Computed values

Task: estimate the r²SCAN (VASP) result for O adsorbed on monolayer Rh on Ir(111) after exposure to 300 L of O2 at 600 K.
Answer: differential O adsorption energy at the final coverage -1.19 eV and average E_ads of O -1.83 eV

Q: What does r²SCAN (VASP) give for O adsorbed on monolayer Mo on W(110) after exposure to 150 L of O2 at 400 K?
A: The differential O adsorption energy at the final coverage is -3.40 eV and the average E_ads of O is -4.06 eV.